Calculated properties

r2SCAN meta-GGA run on Cd4ZnSTe4 (space group R3m, #160) finished: average electron effective mass = 0.11 m_0